Simulation summary

Crystal & Space group & Case & Functional & Remark & Average H–La bond length (6 bonds of the defect H, 70-site supercell, single k-point) [Å] \\
\hline
hexagonal La2O3 & P-3m1 & vacancy of O next to interstitial H, charge +1, at a 6-fold site of O, D3d symmetry & HSE06 at r²SCAN's lattice & the H fills the vacancy & 2.820 \\